First-principles data

- half-monolayer (2×1) phase of O in triply coordinated sites on Mo(110), C atom (bonded to 3 H and Si; one of 3 alike) of intact adsorbed SiMe3(OMe), coverage 0.89 per nm²: r²SCAN+rVV10 (remark: at best metastable, as a reacted form is lower) C-H bond length (min) 1.09 Å, longest C–H bond 1.10 Å, length of the C–Si bond 1.85 Å, height z (z = 0 at the top heavy atom of the adsorbate-free surface) 2.1 Å
- amorphous SiO₂ surface at a coverage of 4.1 Si-CH₃ groups per nm², C atom (in a molecule with no bond to the surface; bonded to 3 H and C; one of 3 alike) of intact adsorbed GaEt3, coverage 0.69 per nm²: r²SCAN+rVV10 (remark: one small patch, and a learned potential made the glass) C-H bond length (min) 1.09 Å, longest C–H bond 1.10 Å, interatomic distance between bonded C atoms 1.53 Å, height z (z = 0 at the top heavy atom of the adsorbate-free surface) 1.4 Å
- Al₂O₃ (amorphous, 7.2 surface OH per nm²), C atom (bonded to 3 H and Al; one of 2 alike) of intact adsorbed AlMe2Cl, coverage 0.90 per nm²: r²SCAN+rVV10 (remark: one small patch, and a learned potential made the glass; the surface is metastable, as it has a lower form; a bond of the surface opens) C-H bond length (min) 1.09 Å, longest C–H bond 1.10 Å, length of the C–Al bond 1.95 Å, height z (z = 0 at the top heavy atom of the adsorbate-free surface) 2.4 Å
- bare Ru(0001), C atom (in C5H16NSi2; bonded to 3 H and Si; one of 5 alike) of reacted SiMe3(NHSiMe3) (split into C5H16NSi2 (on Ru) and CH3 (on Ru)), coverage 0.99 per nm²: r²SCAN+rVV10 (remark: other products may be lower) C-H bond length (min) 1.09 Å, longest C–H bond 1.10 Å, length of the C–Si bond 1.86 Å, height z (z = 0 at the top heavy atom of the adsorbate-free surface) 3.4 Å
- hydroxyl-covered monoclinic HfO₂(-111) with OH densities of 2.3 nm⁻² (terminal) and 2.3 nm⁻² (bridging), C atom (bonded to 2 H, O and C) of intact adsorbed BuOH, coverage 0.76 per nm²: r²SCAN+rVV10 C-H bond length (min) 1.09 Å, longest C–H bond 1.10 Å, length of the C–O bond 1.43 Å, interatomic distance between bonded C atoms 1.52 Å, height z (z = 0 at the top heavy atom of the adsorbate-free surface) 1.5 Å